Formula  Space group  Method  G-modulus [GPa]  Modulus of elasticity [GPa]
CdCu2HfS4  I-4, no. 82  r2SCAN  19  52
AsBi3Te3  P21/m, no. 11  r2SCAN+rVV10  18  45
As2OS3Sb2Se2  P21, no. 4  r2SCAN+D4  12  30
CRe2Ru  P-6m2, no. 187  r2SCAN  246  610
BaS4W  P21/c, no. 14  r2SCAN  7  19
GdHfO4Rb  P-421m, no. 113  r2SCAN  43  112
lithium aluminum telluride (LiAlTe2)  I-42d, no. 122  r2SCAN+rVV10  14  37
Ti7Ta5Pd16  P4mm  r2SCAN  46  127